Calculations on HfTe₃ [P2₁/m] with vdW-DF-cx yield a density ρ of 8.32 g cm⁻³, a formation energy with respect to competing phases of -15 meV per atom and an electronic density of states at the Fermi level N(E_F) of 0.33 per eV per atom.
With HSE06, we obtain for Cs₁₀Mo₆N₁₅ [R3̄c] a computed band gap of 0.00 eV.
Calculations on a Sr₂AgIn₃(312̄) slab [Cm] with r2SCAN yield a surface energy σ of 0.65 J/m².
With r2SCAN, we obtain for Pt₅Zn₂Si [Pbam] a rigidity modulus of 71 GPa and a Young's modulus of 191 GPa.
With r2SCAN, we obtain for the (10-14) surface of KMg2Cd2As3 [R-3m] a non-dissociative NH₃ adsorption energy with the r2SCAN functional of -1.00 eV.
With r²SCAN+rVV10, we obtain for Sr₂ScRuO₆ [C2/m] a conduction-band density of states effective mass of 1.70 m₀, a hole DOS mass of 4.20 m₀, a minimum energy separation to the next conduction band for states near the CBM of 0.59 eV, a minimum directional electron effective mass of 0.52 m₀, a heaviest principal electron mass of 1.03 m₀ and an absolute CBM offset between spin channels of 0.00 eV.
With r²SCAN+rVV10, we obtain for the (001) surface of dimorphite (As4S3) [Pnma] a surface energy σ of 0.19 J/m².
Calculations on a Ti₂FeRu₃Rh₂B₂(001) slab [Pbam] (slab: large) with r2SCAN yield a DFT-r2SCAN adsorption energy of atomic hydrogen of -0.891 eV.
With HSE06, we obtain for matlockite-type BaClF [P4/nmm] a computed band gap of 6.83 eV.
Calculations on In₂SbSe [P4/mmm] with PBEsol yield a formation energy per atom of -0.26 eV per atom.
With r²SCAN+D4, we obtain for Pt₂S₃ [C2/m] a mean atomic volume of 18.8 A^3/atom.
With r²SCAN+rVV10, we obtain for InSbTe₄ [C2/m] a rigidity modulus of 13 GPa and a Young's modulus of 36 GPa.
With r2SCAN, we obtain for GdNiAl₄ [Cmcm] a rigidity modulus of 66 GPa and a Young's modulus of 162 GPa.
Calculations on Nb4SiB [P4/mcc] with r2SCAN yield a mean atomic volume of 15.0 A^3/atom.
Calculations on MgGeP2 [I-42d] with r2SCAN yield a conduction-band density of states effective mass of 1.32 m₀, a hole DOS mass of 0.47 m₀, a r²SCAN mean hole effective mass m_h* of 0.48 m₀, a minimum energy separation to the next conduction band for states near the CBM of 0.00 eV, a minimum directional electron effective mass of 0.40 m₀ and a heaviest principal electron mass of 0.54 m₀.
Calculations on Hg₈Zn₇NiO₁₆ [R3̄m] with r²SCANh yield a formation energy per atom of -0.95 eV per atom.
With the study of a defect (r²SCAN+rVV10, against HSE06's band edges), we obtain for a C-for-As substitution (C_As) in InAl₂As₃ [Cc] a defect formation energy at mid-gap under the most favorable growth conditions of 1.33 eV.
Calculations on a ThFe₂SiC(132) slab [Cmcm] with r²SCAN+rVV10 yield a surface energy σ of 2.30 J/m².
Calculations on La₁₁Au₁₂GaBi₁₆ [P2] with HSEsol yield a mean atomic volume of 26.7 A^3/atom.
With r²SCAN+rVV10, we obtain for CaNiIn₂ [Cmcm] a rigidity modulus of 36 GPa and a Young's modulus of 92 GPa.
With r²SCAN+D4, we obtain for Ta₂Mo₂O₁₁ [R3̄m] a magnetic moment per atom of 0.00 μB/atom.
Calculations on Bi2InNbO7 [Pmna] with HSE06 yield a formation energy per atom of -1.74 eV per atom.
Calculations on the (112) surface of Rh2HfGa [I4/mmm] with the study of adsorption in HSE06+D4 (starting from r²SCAN's structures) yield a ΔE_ads of H (HSE06-D4) of -0.74 eV, a ΔE_ads of S (HSE06-D4) of -2.13 eV and a difference in adsorption energies ΔE_ads(H) − ΔE_ads(S) from D4-corrected HSE06 of 1.40 eV.
With G0W0 with spin-orbit coupling, we obtain for Ga₄Sb₃As [I4̄2m] a computed band gap of 0.65 eV. Measurements on GaAs0.25Sb0.75 (alloy, F-43m) find a band gap of 0.68 eV (polycrystal, 300 K, optical).
Calculations on Pd₂Se₃ [Pmmn] with r²SCAN+rVV10 yield a formation energy per atom of -0.31 eV per atom.
With r²SCANh, we obtain for TiSn₂O₄ [P4₂/mbc] a magnetic moment per atom of 0.00 μB/atom.
With r2SCAN, we obtain for W₂Ir₃B₅ [P6̄m2] a mean atomic volume of 10.9 A^3/atom.
With r2SCAN, we obtain for a Ta₂AuAl₃(101̄0) slab [P6₃/mmc] a surface energy σ of 2.15 J/m².
With HSE06, we obtain for CaV₃O₆ [Immm] a computed lowest direct bandgap of 1.46 eV.
Calculations on Zr₁₀Sn₃Sb₃ [P6̄2m] with r²SCAN+rVV10 yield a magnetic moment per atom of 0.00 μB/atom.
Calculations on LiSc₂Rh₃ [P3̄m1] with r2SCAN yield a mean atomic volume of 15.2 A^3/atom.
Calculations on the (010) surface of Cu2CdGeSeS3 [Pmn21] with r2SCAN yield a surface energy σ of 0.24 J/m².